DFT results

At the transition-state theory on HSE06-D3(BJ)//r²SCAN+rVV10 level, the etch step (*O)SiF3 + *Si-F → *O-*Si + SiF4(g) (SiF4 leaving, with a neighbour's F; once the site has reacted with 2 HF) on amorphous SiO2 with 4.1 F per nm² (at the Si that starts bonded to F at 1.56, F at 1.57, F at 1.57 and O at 1.60 Å, whose 1.60 Å bond breaks, 1.45 nm² cell) (remark: r2SCAN+rVV10 missed its lab check on barriers; one patch of a glass that a learned potential made; one site of one small amorphous model; the surface is metastable, as it has a lower form) shows a log₁₀ k at 25 °C (barrier crossing, k in s⁻¹) of -48.1, a log₁₀ k at 250 °C (barrier crossing, k in s⁻¹) of -22.6 and a log₁₀ k at 600 °C (barrier crossing, k in s⁻¹) of -9.1.